First-principles data

PtTe₂Br in C2/m
functional: r2SCAN+rVV10
Pt 5d PDOS per atom integrated over occupied states: 8.9
DOS-weighted average of E − EF over occupied Pt 5d states: -3.79 eV
Te 5s PDOS per atom integrated over occupied states: 1.9
DOS-weighted average of E − EF over occupied Te 5s states: -11.38 eV
Te 5p PDOS per atom integrated over occupied states: 3.8
DOS-weighted average of E − EF over occupied Te 5p states: -3.43 eV

PdCo₂Zr₂ in P4/mbm
functional: r²SCAN
cell volume per atom: 16.0 Å³ per atom

CeLaLi₂S₄ in P2/m
functional: r²SCAN
La 5d PDOS per atom integrated over occupied states: 1.8
La 4f PDOS per atom integrated over occupied states: 0.2
lanthanum 4f band centre (filled states only, valence band top at zero): -2.63 eV
Ce 5d PDOS per atom integrated over occupied states: 1.7
Ce 4f PDOS per atom integrated over occupied states: 1.2
cerium 4f band centre (filled states only, valence band top at zero): -0.34 eV

Al₅AgLa₆ in Cmmm
functional: r²SCAN
La 5d contribution to N(EF) in states per eV per La atom: 0.92
La 4f contribution to N(EF) in states per eV per La atom: 0.11
Ag 4d contribution to N(EF) in states per eV per Ag atom: 0.16
Al 3p contribution to N(EF) in states per eV per Al atom: 0.57

Sm₇Li₈Ge₁₀ in Cmmm
functional: r²SCAN
bulk resistivity times mean free path along the axis where the product is largest: 148 ×10⁻¹⁶ Ω m²

RhHgLiF₆ in P3̄1c
functional: r²SCAN
energy separation between the two highest valence bands: 0.00 eV

PtGaSi in F-43m
functional: r²SCAN
cell volume per atom: 16.6 Å³ per atom

BaAu4As3 in P4/mmm
functional: r²SCAN
⟨ε2^inter⟩ (800–2500 nm): 26